Sr4GeTe2 (I-42d, tetragonal) / HSE06 / computed band gap 1.6 eV
Ca4MgSn5F30 (P-1, triclinic) / rev-vdW-DF2 / magnetic moment 0.0 μB per atom
LiMoO2 (Pmmn, orthorhombic) / r²SCAN+U / energy above competing phases 30 meV/atom
Li2CaTiO4 (Pmn21, orthorhombic) / r²SCAN / magnetic moment 0.0 μB per atom
ScInS2 (P63/mmc, hexagonal) / the study of doping limits (r²SCAN, against HSE06's band edges) / p-type doping limit above the valence-band top -0.09 eV / n-type doping limit below the conduction-band bottom 0.63 eV
In4GeTe4 (I-43m, cubic) / r²SCAN+rVV10 / density 5.32 g/cm³ / energy above competing phases 32 meV/atom / cohesive energy 3.10 eV/atom
Cs2HfW2TeO12 (C2/m, monoclinic) / HSE06 / volume 16 Å³ per atom
In2W2O7 (P21/c) / r²SCAN / volume 15 Å³ per atom